Computed values

crystal & space group & case & theory & theoretical widest gap in the density of states around EF [eV] & theoretical E_gap (HOMO-LUMO) [eV] \\
\hline
In3Ga5Se4S4 & P1 & neutral O interstitial, 32-atom cell & HSE06+D3(BJ) & 1.840 & 1.840 \\